Relaxed structures from a DFT study of a neutral Si atom on Ga's site in clean GaP(001)-2×4 with mixed dimers

They can include metastable forms and reference structures, such as a clean host or a free molecule. Learned potentials proposed many of the starting structures, and made any amorphous part.

A slab (Ga81H24P82Si, net moment 1 μB), relaxed in r2SCAN+rVV10 with the first 56 atoms held:
188
Lattice="15.3776 0 0 0 15.3776 0 0 0 27.5" pbc="T T F"
H 0.835 0 6
H 3.01 0 6
H 6.854 0 6
H 8.524 0 6
H 10.698 0 6
H 14.543 0 6
H 3.01 3.844 6
H 4.679 3.844 6
H 6.854 3.844 6
H 10.698 3.844 6
H 12.368 3.844 6
H 14.543 3.844 6
H 0.835 7.689 6
H 3.01 7.689 6
H 6.854 7.689 6
H 8.524 7.689 6
H 10.698 7.689 6
H 14.543 7.689 6
H 3.01 11.533 6
H 4.679 11.533 6
H 6.854 11.533 6
H 10.698 11.533 6
H 12.368 11.533 6
H 14.543 11.533 6
P 1.922 0 6.929
P 5.767 0 6.929
P 9.611 0 6.929
P 13.455 0 6.929
P 1.922 3.844 6.929
P 5.767 3.844 6.929
P 9.611 3.844 6.929
P 13.455 3.844 6.929
P 1.922 7.689 6.929
P 5.767 7.689 6.929
P 9.611 7.689 6.929
P 13.455 7.689 6.929
P 1.922 11.533 6.929
P 5.767 11.533 6.929
P 9.611 11.533 6.929
P 13.455 11.533 6.929
Ga 1.922 1.922 8.288
Ga 5.767 1.922 8.288
Ga 9.611 1.922 8.288
Ga 13.455 1.922 8.288
Ga 1.922 5.767 8.288
Ga 5.767 5.767 8.288
Ga 9.611 5.767 8.288
Ga 13.455 5.767 8.288
Ga 1.922 9.611 8.288
Ga 5.767 9.611 8.288
Ga 9.611 9.611 8.288
Ga 13.455 9.611 8.288
Ga 1.922 13.455 8.288
Ga 5.767 13.455 8.288
Ga 9.611 13.455 8.288
Ga 13.455 13.455 8.288
P 0.018 1.941 9.643
P 11.562 1.888 9.649
P 7.699 1.955 9.648
P 0.018 5.741 9.641
P 7.705 5.739 9.635
P 3.852 5.798 9.648
P 0.018 9.635 9.643
P 7.701 9.633 9.646
P 11.562 9.582 9.648
P 0.017 13.432 9.639
P 7.705 13.43 9.637
P 11.561 13.489 9.649
P 3.858 1.898 9.66
P 11.56 5.797 9.651
P 3.858 9.574 9.658
P 3.852 13.49 9.65
Ga 7.726 0 10.98
Ga 0.076 3.842 11.011
Ga 11.61 3.84 10.98
Ga 3.833 3.857 10.989
Ga 7.787 3.857 11.021
Ga 0.033 7.686 10.984
Ga 7.748 7.675 10.973
Ga 11.651 7.691 11.041
Ga 0.079 11.536 11.014
Ga 3.85 11.535 10.985
Ga 7.772 11.536 11.017
Ga 11.604 11.536 10.981
Ga 0.038 15.372 10.993
Ga 3.889 0.002 11.056
Ga 11.645 0.001 11.052
Ga 3.878 7.677 11.051
P 9.67 0.002 12.327
P 9.703 3.833 12.345
P 5.801 3.895 12.348
P 9.678 7.7 12.325
P 5.801 11.523 12.302
P 9.698 11.537 12.339
P 5.823 0.016 12.364
P 1.948 3.835 12.399
P 13.542 3.84 12.363
P 5.828 7.639 12.392
P 1.934 7.69 12.389
P 13.555 7.686 12.423
P 1.954 11.541 12.394
P 13.54 11.54 12.359
P 1.936 15.371 12.396
P 13.556 15.373 12.427
Ga 5.813 1.936 13.73
Ga 9.672 1.914 13.7
Si 5.808 5.753 13.668
Ga 9.681 5.767 13.653
Ga 5.819 9.638 13.709
Ga 9.676 9.624 13.689
Ga 5.8 13.437 13.688
Ga 9.684 13.457 13.685
Ga 1.916 1.918 13.776
Ga 13.577 1.941 13.77
Ga 13.569 5.738 13.766
Ga 1.943 5.756 13.751
Ga 1.918 9.626 13.756
Ga 13.565 9.64 13.753
Ga 1.929 13.445 13.787
Ga 13.568 13.43 13.779
P 7.683 5.742 14.937
P 3.874 1.93 15.044
P 7.747 1.947 15.034
P 11.611 1.937 15.031
P 3.958 5.719 15.004
P 11.596 5.735 15.04
P 3.879 9.639 15.025
P 11.609 9.635 15.029
P 7.749 9.655 15.021
P 7.744 13.438 14.981
P 11.606 13.433 15.049
P 3.887 13.439 15.057
P 0.056 1.932 15.25
P 0.077 5.751 15.237
P 0.051 9.63 15.224
P 0.055 13.445 15.255
Ga 3.909 7.7 16.314
Ga 7.718 7.69 16.286
Ga 11.617 7.693 16.326
Ga 7.724 15.356 16.326
Ga 3.864 0.01 16.384
Ga 11.621 0.007 16.351
Ga 11.543 3.822 16.434
Ga 7.704 3.855 16.416
Ga 3.936 11.527 16.441
Ga 11.54 11.524 16.437
Ga 7.739 11.577 16.407
Ga 3.948 3.786 16.477
Ga 0.058 7.699 16.614
Ga 0.082 -0.001 16.667
Ga 0.089 3.846 16.69
Ga 0.057 11.526 16.678
P 5.822 7.642 17.612
P 9.657 7.627 17.572
P 9.668 15.335 17.608
P 5.814 15.351 17.631
P 5.871 3.849 17.822
P 9.597 3.878 17.777
P 5.872 11.569 17.798
P 9.606 11.567 17.797
P 2.101 7.721 17.904
P 13.41 7.719 17.946
P 13.41 0.038 17.968
P 2.091 0.077 17.979
P 2.118 3.793 17.999
P 13.394 3.815 17.991
P 2.091 11.502 18.009
P 13.385 11.506 18.007
Ga 3.103 5.772 18.803
Ga 12.352 5.781 18.819
Ga 3.094 13.505 18.823
Ga 12.344 13.487 18.843
Ga 12.207 9.585 18.944
Ga 9.495 1.842 19.021
Ga 12.203 1.907 18.989
Ga 5.934 9.538 19.018
Ga 9.534 9.518 18.994
Ga 3.269 9.591 18.96
Ga 5.8 1.831 19.107
Ga 5.601 5.812 19.196
Ga 9.841 5.823 19.189
Ga 5.596 13.523 19.207
Ga 9.832 13.523 19.218
Ga 3.094 1.909 19.419
Ga 7.717 6.779 20.115
Ga 7.705 14.498 20.138
P 7.716 1.447 20.527
P 7.742 9.116 20.508

A slab (Ga81H24P82Si, net moment 1 μB), relaxed in r2SCAN+rVV10 with the first 56 atoms held:
188
Lattice="15.3776 0 0 0 15.3776 0 0 0 27.5" pbc="T T F"
H 0.835 0 6
H 3.01 0 6
H 6.854 0 6
H 8.524 0 6
H 10.698 0 6
H 14.543 0 6
H 3.01 3.844 6
H 4.679 3.844 6
H 6.854 3.844 6
H 10.698 3.844 6
H 12.368 3.844 6
H 14.543 3.844 6
H 0.835 7.689 6
H 3.01 7.689 6
H 6.854 7.689 6
H 8.524 7.689 6
H 10.698 7.689 6
H 14.543 7.689 6
H 3.01 11.533 6
H 4.679 11.533 6
H 6.854 11.533 6
H 10.698 11.533 6
H 12.368 11.533 6
H 14.543 11.533 6
P 1.922 0 6.929
P 5.767 0 6.929
P 9.611 0 6.929
P 13.455 0 6.929
P 1.922 3.844 6.929
P 5.767 3.844 6.929
P 9.611 3.844 6.929
P 13.455 3.844 6.929
P 1.922 7.689 6.929
P 5.767 7.689 6.929
P 9.611 7.689 6.929
P 13.455 7.689 6.929
P 1.922 11.533 6.929
P 5.767 11.533 6.929
P 9.611 11.533 6.929
P 13.455 11.533 6.929
Ga 1.922 1.922 8.288
Ga 5.767 1.922 8.288
Ga 9.611 1.922 8.288
Ga 13.455 1.922 8.288
Ga 1.922 5.767 8.288
Ga 5.767 5.767 8.288
Ga 9.611 5.767 8.288
Ga 13.455 5.767 8.288
Ga 1.922 9.611 8.288
Ga 5.767 9.611 8.288
Ga 9.611 9.611 8.288
Ga 13.455 9.611 8.288
Ga 1.922 13.455 8.288
Ga 5.767 13.455 8.288
Ga 9.611 13.455 8.288
Ga 13.455 13.455 8.288
P 0.018 1.942 9.643
P 11.562 1.889 9.648
P 7.7 1.955 9.646
P 0.018 5.742 9.641
P 7.705 5.74 9.635
P 3.852 5.799 9.648
P 0.018 9.635 9.643
P 7.701 9.633 9.646
P 11.562 9.582 9.648
P 0.018 13.431 9.64
P 7.705 13.429 9.637
P 11.561 13.487 9.65
P 3.858 1.898 9.66
P 11.56 5.799 9.651
P 3.857 9.574 9.658
P 3.852 13.488 9.65
Ga 7.728 -0.001 10.977
Ga 11.645 -0.001 11.049
Ga 0.076 3.843 11.011
Ga 11.61 3.841 10.978
Ga 3.835 3.858 10.988
Ga 7.789 3.857 11.018
Ga 0.033 7.688 10.986
Ga 7.746 7.677 10.975
Ga 11.651 7.693 11.044
Ga 0.079 11.535 11.016
Ga 3.849 11.534 10.987
Ga 7.77 11.535 11.019
Ga 11.604 11.534 10.983
Ga 0.038 15.372 10.992
Ga 3.89 0.001 11.054
Ga 3.877 7.678 11.053
P 9.671 0.001 12.325
P 9.703 3.835 12.343
P 5.804 3.896 12.343
P 9.676 7.702 12.326
P 5.799 11.519 12.305
P 9.696 11.535 12.34
P 5.825 0.014 12.36
P 1.949 3.839 12.398
P 13.541 3.842 12.361
P 5.827 7.641 12.393
P 1.934 7.692 12.393
P 13.556 7.688 12.426
P 1.952 11.538 12.397
P 13.54 11.537 12.361
P 1.937 15.369 12.394
P 13.555 15.37 12.425
Ga 5.815 1.937 13.719
Ga 9.673 1.915 13.694
Si 5.807 5.753 13.661
Ga 9.68 5.769 13.65
Ga 5.814 9.636 13.719
Ga 9.672 9.624 13.694
Ga 5.798 13.437 13.685
Ga 9.684 13.456 13.682
Ga 1.919 1.919 13.767
Ga 13.568 1.94 13.761
Ga 13.568 5.739 13.768
Ga 1.944 5.758 13.754
Ga 1.918 9.627 13.767
Ga 13.568 9.64 13.762
Ga 1.929 13.445 13.787
Ga 13.566 13.428 13.78
P 7.681 5.747 14.933
P 3.877 1.932 15.038
P 7.747 1.947 15.028
P 11.608 1.938 15.031
P 3.959 5.738 15.006
P 11.593 5.741 15.04
P 3.876 9.638 15.038
P 11.607 9.636 15.031
P 7.746 9.655 15.028
P 7.742 13.434 14.979
P 11.604 13.429 15.05
P 3.887 13.425 15.057
P 0.053 1.933 15.236
P 0.076 5.754 15.241
P 0.053 9.63 15.237
P 0.055 13.443 15.256
Ga 11.617 0.004 16.345
Ga 3.896 7.71 16.346
Ga 7.711 7.692 16.3
Ga 11.615 7.697 16.332
Ga 7.732 15.355 16.314
Ga 3.868 -0.001 16.362
Ga 3.955 3.805 16.45
Ga 11.541 3.828 16.43
Ga 7.715 3.86 16.401
Ga 11.54 11.521 16.444
Ga 7.734 11.576 16.417
Ga 3.927 11.518 16.466
Ga 0.059 0.006 16.649
Ga 0.064 7.697 16.632
Ga 0.069 3.839 16.674
Ga 0.065 11.53 16.692
P 5.819 7.646 17.625
P 9.654 7.632 17.579
P 5.814 15.334 17.62
P 9.666 15.334 17.608
P 5.875 3.871 17.807
P 9.597 3.884 17.774
P 5.871 11.562 17.806
P 9.605 11.563 17.803
P 2.099 7.731 17.927
P 13.406 7.724 17.949
P 2.08 0.048 17.966
P 13.403 0.04 17.967
P 2.112 3.809 17.982
P 13.389 3.819 17.992
P 2.095 11.491 18.021
P 13.385 11.504 18.009
Ga 3.101 5.79 18.819
Ga 12.35 5.791 18.826
Ga 3.088 13.478 18.845
Ga 12.349 13.481 18.846
Ga 5.891 1.838 19.04
Ga 9.516 1.848 19.011
Ga 12.206 1.911 18.979
Ga 5.893 9.536 19.043
Ga 9.519 9.518 19.008
Ga 12.207 9.586 18.975
Ga 3.206 1.905 19.12
Ga 3.203 9.584 19.128
Ga 5.6 5.821 19.208
Ga 9.838 5.828 19.193
Ga 5.596 13.513 19.206
Ga 9.839 13.519 19.215
Ga 7.716 6.787 20.125
Ga 7.71 14.482 20.131
P 7.725 1.442 20.52
P 7.729 9.119 20.518

A slab (Ga81H24P82Si, net moment 1 μB), relaxed in r2SCAN+rVV10 with the first 56 atoms held:
188
Lattice="15.3776 0 0 0 15.3776 0 0 0 27.5" pbc="T T F"
H 0.835 0 6
H 3.01 0 6
H 6.854 0 6
H 8.524 0 6
H 10.698 0 6
H 14.543 0 6
H 3.01 3.844 6
H 4.679 3.844 6
H 6.854 3.844 6
H 10.698 3.844 6
H 12.368 3.844 6
H 14.543 3.844 6
H 0.835 7.689 6
H 3.01 7.689 6
H 6.854 7.689 6
H 8.524 7.689 6
H 10.698 7.689 6
H 14.543 7.689 6
H 3.01 11.533 6
H 4.679 11.533 6
H 6.854 11.533 6
H 10.698 11.533 6
H 12.368 11.533 6
H 14.543 11.533 6
P 1.922 0 6.929
P 5.767 0 6.929
P 9.611 0 6.929
P 13.455 0 6.929
P 1.922 3.844 6.929
P 5.767 3.844 6.929
P 9.611 3.844 6.929
P 13.455 3.844 6.929
P 1.922 7.689 6.929
P 5.767 7.689 6.929
P 9.611 7.689 6.929
P 13.455 7.689 6.929
P 1.922 11.533 6.929
P 5.767 11.533 6.929
P 9.611 11.533 6.929
P 13.455 11.533 6.929
Ga 1.922 1.922 8.288
Ga 5.767 1.922 8.288
Ga 9.611 1.922 8.288
Ga 13.455 1.922 8.288
Ga 1.922 5.767 8.288
Ga 5.767 5.767 8.288
Ga 9.611 5.767 8.288
Ga 13.455 5.767 8.288
Ga 1.922 9.611 8.288
Ga 5.767 9.611 8.288
Ga 9.611 9.611 8.288
Ga 13.455 9.611 8.288
Ga 1.922 13.455 8.288
Ga 5.767 13.455 8.288
Ga 9.611 13.455 8.288
Ga 13.455 13.455 8.288
P 7.706 1.947 9.637
P 11.562 1.887 9.647
P 0.019 5.743 9.639
P 7.705 5.742 9.638
P 3.851 5.801 9.647
P 7.706 9.641 9.637
P 11.562 9.583 9.648
P 0.018 13.429 9.641
P 7.705 13.428 9.636
P 11.561 13.485 9.65
P 0.025 1.949 9.654
P 3.844 1.895 9.658
P 11.562 5.801 9.65
P 0.026 9.625 9.655
P 3.843 9.574 9.658
P 3.85 13.486 9.651
Ga 7.776 3.844 11.009
Ga 11.593 3.841 10.972
Ga 0.066 3.859 11.018
Ga 3.874 3.858 10.98
Ga 0.022 7.672 10.997
Ga 7.732 7.693 10.972
Ga 11.636 7.696 11.045
Ga 0.079 11.533 11.02
Ga 3.855 11.532 10.991
Ga 7.768 11.536 11.019
Ga 11.6 11.533 10.987
Ga 0.037 15.371 10.993
Ga 7.729 15.374 10.974
Ga 11.64 15.375 11.047
Ga 3.898 -0.001 11.053
Ga 3.915 7.678 11.054
P 9.67 -0.001 12.325
P 5.807 3.837 12.305
P 9.697 3.841 12.34
P 9.669 7.698 12.329
P 5.8 11.533 12.311
P 9.694 11.532 12.344
P 1.94 0.003 12.389
P 13.531 3.838 12.354
P 1.957 3.899 12.431
P 1.943 7.633 12.436
P 5.834 7.705 12.367
P 13.548 7.699 12.425
P 1.954 11.52 12.399
P 13.54 11.535 12.363
P 5.829 15.375 12.361
P 13.553 15.368 12.422
Ga 5.827 1.933 13.688
Ga 9.669 1.919 13.686
Ga 13.568 5.741 13.738
Ga 5.804 5.751 13.654
Ga 9.685 5.768 13.672
Ga 5.82 9.643 13.708
Ga 9.664 9.619 13.699
Ga 5.805 13.437 13.691
Ga 9.682 13.454 13.685
Ga 1.922 1.922 13.782
Ga 13.558 1.937 13.753
Si 1.947 5.756 13.765
Ga 1.923 9.624 13.807
Ga 13.57 9.646 13.775
Ga 1.935 13.443 13.786
Ga 13.565 13.427 13.78
P 3.887 1.934 15.026
P 11.605 1.938 15.028
P 7.747 1.954 15.023
P 11.621 5.745 15.039
P 3.832 5.762 15.012
P 7.735 5.751 14.976
P 3.885 9.642 15.048
P 7.744 9.649 15.04
P 11.606 9.636 15.034
P 7.747 13.428 14.99
P 3.889 13.412 15.058
P 11.605 13.424 15.051
P 0.047 1.929 15.224
P 0.125 5.756 15.177
P 0.059 13.441 15.248
P 0.053 9.636 15.253
Ga 11.621 0.002 16.34
Ga 7.723 7.677 16.312
Ga 11.624 7.7 16.337
Ga 3.876 15.37 16.337
Ga 7.741 15.361 16.3
Ga 3.911 3.819 16.423
Ga 11.547 3.831 16.423
Ga 7.743 3.879 16.39
Ga 3.839 7.731 16.377
Ga 7.729 11.565 16.432
Ga 3.921 11.507 16.492
Ga 11.546 11.516 16.451
Ga 0.054 0.002 16.634
Ga 0.085 3.823 16.659
Ga 0.108 7.704 16.651
Ga 0.091 11.547 16.715
P 5.801 7.642 17.605
P 9.671 7.642 17.597
P 5.817 15.331 17.606
P 9.673 15.331 17.606
P 5.86 3.89 17.763
P 9.612 3.885 17.783
P 5.868 11.539 17.819
P 9.611 11.56 17.814
P 13.43 7.715 17.933
P 2.078 0.038 17.95
P 13.413 0.035 17.96
P 2.095 3.815 18.002
P 13.407 3.832 17.972
P 2.089 7.764 17.982
P 2.103 11.474 18.039
P 13.399 11.505 18.006
Ga 3.102 5.816 18.822
Ga 12.363 5.799 18.823
Ga 3.092 13.458 18.828
Ga 12.358 13.473 18.841
Ga 3.263 1.893 18.97
Ga 5.927 1.854 18.994
Ga 9.529 1.851 18.996
Ga 12.226 1.914 18.955
Ga 9.49 9.517 19.02
Ga 12.223 9.583 18.995
Ga 5.788 9.513 19.088
Ga 5.605 5.826 19.191
Ga 9.848 5.832 19.203
Ga 5.599 13.503 19.193
Ga 9.847 13.519 19.218
Ga 3.085 9.591 19.456
Ga 7.717 6.79 20.125
Ga 7.709 14.482 20.119
P 7.73 1.451 20.498
P 7.704 9.112 20.509
